Q: What does DFT (r2SCAN) give for yttrium at the gallium position in α-Ga2O3?
A: The dNN(Y–O) at q = +1 is 2.11 Å, the off-center displacement of Y (charge state +1) is 0.27 Å, the dNN(Y–O) at q = 0 is 2.12 Å and the off-center displacement of Y (charge state 0) is 0.20 Å.

Task: estimate the DFT (r2SCAN) result for yttrium at the titanium position in anatase TiO2 (remark: this charge state isn't settled).
Answer: dNN(Y–O) at q = +3 2.05 Å, off-center displacement of Y (charge state +3) 0.60 Å, dNN(Y–O) at q = +2 2.09 Å, off-center displacement of Y (charge state +2) 0.12 Å, dNN(Y–O) at q = +1 2.10 Å and off-center displacement of Y (charge state +1) 0.15 Å

Task: estimate the hybrid DFT (HSE06) result for yttrium at the beryllium position in wurtzite BeO.
Answer: dNN(Y–O) at q = +1 2.03 Å, off-center displacement of Y (charge state +1) 0.04 Å, dNN(Y–O) at q = 0 2.06 Å, off-center displacement of Y (charge state 0) 0.17 Å, dNN(Y–O) at q = -1 2.04 Å and off-center displacement of Y (charge state -1) 0.33 Å

Task: estimate the hybrid DFT (HSE06) result for yttrium at the titanium position in TiZrPb2O6 (R3m, no. 160) (remark: this charge state isn't settled).
Answer: dNN(Y–O) at q = 0 2.16 Å, off-center displacement of Y (charge state 0) 0.09 Å, dNN(Y–O) at q = -1 2.14 Å and off-center displacement of Y (charge state -1) 0.04 Å